Calculated properties

When Cu2GaAl2 [Pmmn] is calculated with r²SCAN, the plasma frequency is 5.91 eV, the rms Fermi velocity is 10.7 ×10⁵ m/s, the resistivity times mean free path is 16.2 ×10⁻¹⁶ Ω m², the lowest plasma frequency is 4.51 eV, the highest plasma frequency is 6.53 eV and the resistivity times mean free path along best axis is 13.5 ×10⁻¹⁶ Ω m².
We ran r2SCAN+U+rVV10 shifted to the HSE06 gap on CsSrMnCl<sub>6</sub> (cesium strontium manganese chloride) [C2] and found that its refractive index at 589 nm (at 39° from a) is 1.66, its refractive index at 589 nm (at 44° from c) is 1.85 and its refractive index at 589 nm (along b) is 1.87.
We ran r2SCAN+rVV10 on Ba<sub>2</sub>EuCl<sub>7</sub> (barium europium chloride) [P2<sub>1</sub>/c] and found that its mean electron mass is 12.00 electron masses.
We ran r²SCAN on intermetallic Ag<sub>2</sub>Ga<sub>3</sub>Al<sub>4</sub> [C2/m] and found that its width of hyperbolic range is 0.00 eV and its mean interband ε2 from 800 to 2500 nm is 86.
We ran r2SCAN+U on FrMoF<sub>4</sub> (francium molybdenum fluoride) [P4/mbm] and found that its volume is 19 Å³ per atom.
We ran GW (G0W0 from r2SCAN) on MgMnO3 [R-3] and found that its calculated least direct gap is 3.82 eV, its calculated band gap with spin-orbit coupling is 3.69 eV, its distance between the two spins' valence tops is 0.79 eV, its distance between the two spins' conduction bottoms is 0.09 eV, its quasiparticle weight at valence top is 0.71 and its quasiparticle weight at conduction bottom is 0.70.
When Ta<sub>3</sub>S<sub>5</sub> (tantalum sulfide) [P1] is calculated with r²SCAN, the bulk modulus is 98 GPa.
When ClSbTe [P6<sub>3</sub>mc] is calculated with r2SCAN+rVV10, the distance to the next valence band is 0.82 eV.
We ran r²SCAN on Gd<sub>4</sub>O<sub>4</sub>Se<sub>4</sub>V [C2/m] and found that its effective density of valence states at 300 K is 3e+20 per cm³, its distance to the next valence band of its spin is 0.01 eV and its distance to the valence top of the other spin is 0.03 eV.
When intermetallic W<sub>5</sub>Mo<sub>4</sub> [C2/m] is calculated with r²SCAN, the permittivity at 633 nm (ε1) is 4.8 and the permittivity at 633 nm (ε2) is 30.
When YPt2CuAl [I-4m2] is calculated with r²SCAN (remark: metallic, and in good metals electrons carry most of the heat), the bulk over shear modulus is 4.46, the longitudinal sound speed is 4.08 km/s, the transverse sound speed is 1.69 km/s, the mean sound speed is 1.92 km/s, the Debye temperature is 219 K and the minimum lattice thermal conductivity is 0.61 W/(m K).
We ran HSE06 on Cl<sub>6</sub>KMo<sub>2</sub>O<sub>2</sub> [C2/m] and found that its sizes of the largest moments within atomic spheres (Mo) is 0.78 μB and its sizes of the largest moments within atomic spheres (O) is 0.15 μB.